First-principles data

* ScCu2 in I4/mmm: r²SCANh volume per atom 14.9 Å³ per atom